Compound & Symmetry & System & Method & Result \\
\hline
Zr$_2$ScBa$_3$O$_9$ & P-3m1 & Sr-on-Ba substitution (site 2 of 2), 1-in-6 replacement & MACE-MPA-0 (machine-learned potential) & substitution energy 0.01 eV \\
AlIn$_3$Sb$_4$ & C2/m & - & HSE & theoretical band gap 0.00 eV \\
RhSrAs & P2$_1$3 & (001) slab, t$_{film}$ = 9.7 Å & mBEEF & work function 3.51 eV \\
KGeNO & Pca21 & (100) surface, 8.6 Å film & HSE & ionization energy 5.40 eV \\